DFT results

According to harmonic transition-state theory on rev-vdW-DF2, the surface reaction CoH(PF3)4(ads) → Co(PF3)4(ads) + H(ads) on Co/Si-terminated CoSi(100) initially covered with 3.8 I adatoms per nm² (slab area 1.56 × 10⁻¹⁴ cm² per cell) (remark: this method missed its lab check on clean surfaces' barriers; the search may have missed a lower arrangement of the layer; any barrier to entering the layer is left out; may be too fast, as any rise to the separated fragments isn't counted) has a log10 γ (reaction probability per gas-phase collision with the surface, no blocking by the layer, 300 °C) of -5.9.
At the harmonic transition-state theory on optB88-vdW//rev-vdW-DF2 level, N(CH3)2 ligand loss, Al(N(CH3)2)2(C5H4Et)(ads) → Al(N(CH3)2)(C5H4Et)(ads) + N(CH3)2(ads), on the Al-terminated NiAl(100) surface (remark: the same calculation in rev-vdW-DF2 missed its lab check on barriers) shows a log10 of the reaction probability per incident gas molecule at 300 °C of 0.0.